{"compound": "(021)-oriented monoclinic CaLaNb2O3N3 surface", "space_group": "Pm", "method": "DFT-r2SCAN", "surface energy [J/m2]": 1.45}
{"compound": "MgHf3B8", "space_group": "P6/mmm", "system": "(0001) surface", "method": "DFT-r2SCAN", "surface energy [J/m2]": 3.64}
{"compound": "(311)-oriented C15 YCo2 surface", "method": "DFT-r2SCAN", "surface energy [J/m2]": 1.48}
{"compound": "(01-11)-oriented trigonal Ba2PtIn2BiAs2 surface", "space_group": "P3m1", "method": "r2SCAN+rVV10", "surface energy [J/m2]": 0.74}
{"compound": "monoclinic Mg4Ni6Ge2O12(AsO4)", "space_group": "Cm", "system": "(010) surface plane", "method": "DFT-r2SCAN", "surface energy [J/m2]": 1.53}
{"compound": "(21-30)-oriented hexagonal RbAg3Au2 surface", "space_group": "P6/mmm", "method": "DFT-r2SCAN", "surface energy [J/m2]": 0.67}
{"compound": "(11-1)-oriented monoclinic hafnium tungstate surface", "space_group": "P2", "method": "DFT-r2SCAN", "surface energy [J/m2]": 0.70}
{"compound": "(116)-oriented tetragonal Pd3PtZn4 surface", "space_group": "I4/mmm", "method": "DFT-r2SCAN", "surface energy [J/m2]": 1.48}
{"compound": "(10-1)-oriented monoclinic AgZn3AuO5 surface", "space_group": "Cm", "method": "DFT-r2SCAN", "remark": "may be polar", "surface energy [J/m2]": 0.99}
{"compound": "(011)-oriented orthorhombic disilicon dinitride oxide surface", "space_group": "Aea2", "method": "DFT-r2SCAN", "remark": "may be polar", "surface energy [J/m2]": 2.87}
{"compound": "GaSiAs", "space_group": "P212121", "system": "(001) surface", "method": "DFT-r2SCAN", "surface energy [J/m2]": 0.81}
{"compound": "(11-1)-oriented monoclinic Cu2MnSnO4 surface", "space_group": "P2/m", "method": "r2SCAN+U", "surface energy [J/m2]": 0.75}
{"compound": "(10-11)-oriented rhombohedral Cs4MgBi2 surface", "space_group": "R-3m", "method": "DFT-r2SCAN", "surface energy [J/m2]": 0.13}
{"compound": "(111)-oriented tetragonal Mg2RhPdIn2 surface", "space_group": "P-4m2", "method": "DFT-r2SCAN", "surface energy [J/m2]": 1.16}
{"compound": "(110)-oriented Hg2Ta2O7 pyrochlore surface", "method": "DFT-r2SCAN", "remark": "may be polar", "surface energy [J/m2]": 1.28}
{"compound": "(103)-oriented tetragonal Al4Si3O12 surface", "space_group": "I4122", "method": "DFT-r2SCAN", "surface energy [J/m2]": 1.25}
{"compound": "(11-21)-oriented hexagonal ZrIrIn surface", "space_group": "P-62m", "method": "DFT-r2SCAN", "surface energy [J/m2]": 1.51}
{"compound": "(109)-oriented tetragonal Pd5Cd2In2 surface", "space_group": "I4/mmm", "method": "DFT-r2SCAN", "surface energy [J/m2]": 1.14}
{"compound": "(111)-oriented half-Heusler TiNiGe surface", "space_group": "F-43m", "system": "no spin", "method": "DFT-r2SCAN", "surface energy [J/m2]": 2.10}
{"compound": "(221)-oriented cubic perovskite SrNbO3 surface", "space_group": "Pm-3m", "method": "DFT-r2SCAN", "surface energy [J/m2]": 1.42}
{"compound": "(112)-oriented tetragonal AlHf2TaO8 surface", "space_group": "I-42m", "method": "DFT-PBEsol", "surface energy [J/m2]": 1.27}
{"compound": "Al4SiTe4", "space_group": "I-4", "system": "(231) surface", "method": "DFT-r2SCAN", "remark": "perhaps lowered by a distortion", "surface energy [J/m2]": 0.54}
{"compound": "(150)-oriented orthorhombic Ta3B4 surface", "space_group": "Immm", "method": "DFT-r2SCAN", "surface energy [J/m2]": 2.90}
{"compound": "(001)-oriented tetragonal BaPb4O5 surface", "space_group": "P4/n", "method": "DFT-r2SCAN", "surface energy [J/m2]": 0.09}